Calculated properties

We ran rev-vdW-DF2 on SiI3N(CH3)2 on Si-terminated hexagonal MoSi2(10-11) (remark: this method missed its lab check) and found that its binding energy to the surface (negative if bound) is -0.86 eV and its E_form relative to CH4, NH3, SiH4, HI and H2 gases is -1.52 eV.
We ran r²SCAN on r²SCAN+rVV10 geometries on an O atom (bonded to C, and to 2 Co of the surface) of intact adsorbed acetic acid on bare Co(0001) (coverage 1.19 per nm²) and found that its ground-state Bader charge of O is -1.26 e, its Bader charge of O with the core hole (hole charge included) is -0.80 e and its core-hole-induced increase in the adsorbate's Bader electron count (overestimates CT) is 0.76.
We ran HSE06 ΔSCF on r²SCAN+rVV10 geometries on a C atom (in C2H5Al; bonded to 3 H and C) of the adsorbed product of the step O-H* + O-AlEt2* → (O)2AlEt* + C2H6 (earlier: AlEt3 monomer binds at O-H and loses Et as C2H6) on a-SiO2 functionalized with OH at 4.1 groups/nm² (adsorbed at an areal density of 0.69/nm²) (remark: its lab check passed, but had no case like this; one small patch, and a learned potential made the glass; the surface is metastable, as it has a lower form; the product may have lower forms) and found that its carbon 1s ionisation energy referred to the adsorbate-free surface's vacuum level after calibration against a single measured line is 290.57 eV.
When interstitial F next to Mg at the Zn position in IGZO (P2/m, monoclinic) (Ga and Zn ordered in rows, charge 0, spin 1/2, about C1 symmetry, nucleus: Ga with 4 O at 1.81 to 1.86 Å, 1.81 Å from the atom with the most spin) is calculated with DD-PBE0 on HSE06 geometries (remark: a lower, rearranged state exists), the nuclear quadrupole coupling constant (NQCC) of gallium-69 is -12.2 MHz and the N↑ − N↓ in the atom's Voronoi cell is -0.009 electrons.
When the bond-breaking step that turns adsorbed CH3CH2CH3 into adsorbed CH3CH2CH2 plus hydrogen adatom on N/Ti-terminated TiN(100) is calculated with rev-vdW-DF2 (remark: not checked against measurements), the surface reaction energy ΔE, each adsorbate in its own cell is 1.10 eV.
When a hydroxyl's O at interstitial H (charge -1; with two electrons trapped on metals) in a-InGaZnO (In:Ga:Zn = 3:1:2) is calculated with HSE06 on r²SCAN geometries (remark: such values missed their lab check; a learned potential made the glass; most sites may ionize in a larger cell; some sites aren't minima in HSE06; some sites include a lasting rearrangement of the glass; most sites are probably less stable than at charge +1), the average absolute ¹⁷O quadrupole coupling constant C_Q for 20 sites is 5.71 MHz, the 20-site minimum of the magnitude of C_Q = eQV_zz/h for O-17 is 4.28 MHz, the maximum magnitude of the ¹⁷O quadrupolar coupling constant C_Q over 20 sites is 7.88 MHz, the 1σ dispersion in the magnitude of C_Q (e²qQ/h) for ¹⁷O over 20 sites is 0.77 MHz, the mean abs(C_Q) of ¹⁷O bonded to 2 In and 1 Zn (6 sites) is 5.56 MHz and the mean abs(C_Q) of ¹⁷O bonded to 1 In and 1 Ga (3 sites) is 7.07 MHz.
We ran rev-vdW-DF2//r²SCAN+rVV10 on the reaction O-H* + AlMe3 → O-AlMe2* + CH4 (AlMe3 = trimethylaluminium) on amorphous HfO2 with 6.7 OH per 100 Å² of surface (slab cell with a surface area of 1.19 nm²) (remark: r2SCAN+rVV10 missed its lab check on barriers; one patch of a glass that a learned potential made) and found that its activation barrier from the adsorbed state is 0.23 eV and its transition-state energy relative to the separated reactants is -1.14 eV.
When the initial uptake of pentakis(dimethylamido)tantalum with no inhibitor on TiN(111) with a monolayer of O occupying the next N sites and an H:O ratio of 1:3 in that layer, versus amorphous SiO2 with 4.1 OH per nm² (precursor supplied at 10 Pa) is calculated with transition-state theory on rev-vdW-DF2//r²SCAN+rVV10 (no better than guessing on published processes) (remark: this method missed its lab check on sticking probabilities; first steps on ideal surfaces, not a film's selectivity; one patch of a glass that a learned potential made; the slab has a lower form; this approach missed its lab check on selectivity; uptake on oxidised TiN is rough), the log10(rate on oxidised TiN / rate on SiO2) at 150 °C is -17.8, the log10(rate on oxidised TiN / rate on SiO2) at 250 °C is -16.3 and the log10(rate on oxidised TiN / rate on SiO2) at 350 °C is -15.2.
When AlCl3 on O-precovered Ru(0001) (quarter monolayer, hcp hollows, 2×2 periodicity) (associative (non-dissociative) adsorption at 0.99 nm⁻²) is calculated with vdW-DF2, the shortest Al(adsorbate)-O(surface) bond length is 1.82 Å.
When the reaction Mo(NtBu)2(NMe2)2 → MoC12H30N4* (in which the surface's N-Si bond parts; Mo(NtBu)2(NMe2)2 = bis(tert-butylimido)bis(dimethylamido)molybdenum) on amorphous Si3N4 with 4.3 NH2 and 4.3 NH per nm² (2.33 nm² cell, gas at 10 Pa) is calculated with transition-state theory on ωB97M-V//r²SCAN+rVV10 (remark: r2SCAN+rVV10 missed its lab check on sticking probabilities; its edge-sharing tetrahedra may be unusually reactive; one patch of a glass that a learned potential made; the slab has a lower form; with estimated vibrations), the log10(k/s⁻¹) from the adsorbed state at 250 °C is -2.7.
We ran a collision-limit estimate on PBE0-D3(BJ) on the gas-phase reaction SEt → S + Et (remark: not checked against measurements) and found that its upper-limit estimate of log10(k_∞ / s⁻¹) at T = 200 °C is -16.3, its upper-limit estimate of log10(k_∞ / s⁻¹) at T = 300 °C is -10.4 and its upper-limit estimate of log10(k_∞ / s⁻¹) at T = 400 °C is -6.3.
When the TaO⁺ + NH2 + 2e⁻ channel in electron ionization of gas-phase TaO(NH2) is calculated with ωB97M-V//ωB97X-D3(BJ) (remark: not checked against measurements; spin-contaminated), the 0 K thermochemical threshold energy is 12.11 eV.